Task: estimate the HSE06 on r2SCAN geometries result for an O atom (bonded to 2 In, 1 Ga and 1 Zn; 3.70 Å from the defect) at an O vacancy (charge 0; the missing O was bonded to 2 In and 1 Ga; nearest metals In at 2.4 Å, In at 2.5 Å, Ga at 3.1 Å, Ga at 3.4 Å and In at 3.5 Å) in low-density amorphous InGaZnO₄ (5.24 g/cm³) (remark: such values missed their lab check; a learned potential made the glass).
Answer: oxygen-17 quadrupolar coupling C_Q -4.57 MHz